ZnAlAsSe (R3m, #160), (11-20) facet by the study of adsorption in HSE06 (starting from r2SCAN's structures) -> DFT-HSE06 adsorption energy of atomic oxygen 0.26 eV, DFT-HSE06 adsorption energy of atomic sulfur 0.02 eV, difference in adsorption energies (O minus S) at the HSE06 level 0.24 eV
Pb2CdTeO6 (P2_1/c, #14) by HSE06 -> theoretical Eg 3.29 eV
Pd4SnSb (Pnma, #62), (110) facet by r2SCAN (remark: perhaps lowered by a distortion) -> surface energy per unit area 0.89 J/m2
YBiSe3 (Pnma, #62) by HSE06+D3 -> theoretical Eg 1.64 eV